{"formula": "AuCuSn₂", "sg": "No. 58", "case": "+1% uniaxial strain along [001]", "xc": "DFT-PBE", "a-axis lattice constant [Å]": 5.327, "b-axis length [Å]": 7.354, "unit-cell edge length c [Å]": 4.436, "mass density [g/cm³]": 9.515, "mean nearest-neighbour distance [Å]": 2.725, "smallest first-neighbour distance of gold [Å]": 2.664}